1. single Co adatom at an A step (with a square microfacet) of Zr(0001): transition-state theory on RPBE with PBEsol's prefactor (remark: the same calculation in r2SCAN+rVV10 missed its lab check on barriers; the program warned about an electronic state; functionals disagree on its spin; the slab's magnetism may be an artefact) terrace diffusion hop rate per path at 25 °C 2.1e+06 s⁻¹, terrace diffusion hop rate per path at 100 °C 3.6e+07 s⁻¹, terrace diffusion hop rate per path at 250 °C 9.6e+08 s⁻¹, terrace diffusion hop rate per path at 400 °C 5.9e+09 s⁻¹
2. Co adatom at a close-packed Ta(110) step: transition-state theory on PBEsol (remark: the same calculation in r2SCAN+rVV10 missed its lab check on barriers; functionals disagree on its spin) terrace diffusion hop rate per path at 25 °C 520 s⁻¹, terrace diffusion hop rate per path at 100 °C 45000 s⁻¹, terrace diffusion hop rate per path at 250 °C 7.1e+06 s⁻¹, terrace diffusion hop rate per path at 400 °C 1.2e+08 s⁻¹
3. a single Sn adatom at a B step (with a triangular microfacet) of Ti(0001): transition-state theory on PBEsol (remark: the same calculation in r2SCAN+rVV10 missed its lab check on barriers; the adatom is metastable, as it's lower once it enters or rearranges the surface; the program warned about an electronic state; only a scale, as the barrier is under 3 kT) terrace diffusion hop rate per path at 250 °C 1e+11 s⁻¹, terrace diffusion hop rate per path at 400 °C 2e+11 s⁻¹
4. single Sn adatom at an A step (with a square microfacet) of Os(0001): transition-state theory on r²SCAN+rVV10 (remark: this method missed its lab check on barriers) terrace diffusion hop rate per path at 25 °C 1.1e+10 s⁻¹, terrace diffusion hop rate per path at 100 °C 2.9e+10 s⁻¹